Task: estimate the HSE06 + Boltzmann transport with a constant mean free path result for CoZn13 in C2/m (r2SCAN structure, axes c < b < a) (remark: the same calculation in r2SCAN missed its lab check).
Answer: ordinary Hall coefficient R0 in the weak-field limit at 295 K, averaged over directions (negative for electron-like carriers) 2.46 ×10⁻¹⁰ m³/C

Task: estimate the HSE06 + Boltzmann transport with a constant relaxation time result for Ir2ZnB2 in I4/mmm (r2SCAN structure) (remark: the same calculation in r2SCAN missed its lab check on Hall coefficients for a constant mean free path; so anisotropic that a polycrystal's value can lie far from the mean).
Answer: ordinary Hall effect (OHE) coefficient in a weak a-axis magnetic field at 295 K (negative for electrons) 51.3 ×10⁻¹⁰ m³/C, low-field ordinary Hall coefficient RH at 295 K for B ∥ c -2.21 ×10⁻¹⁰ m³/C and ordinary Hall coefficient R0 in the weak-field limit at 295 K, averaged over directions (negative for electron-like carriers) 33.5 ×10⁻¹⁰ m³/C